Calculated properties

At the TASK level, interstitial H near the a-Al2O3/a-SiO2 interface (4.3 Å into the amorphous SiO2 from interface 2, bonded to 1 O at charge +1, bonded to 1 Si at charge -1) (remark: one site in one model; shallow levels aren't counted; its depth differs with its charge) shows an equilibrium charge state for E_F = E_VBM of a-Al2O3 of 1 e and a q at E_F = E_CBM of amorphous Al2O3 of -1 e.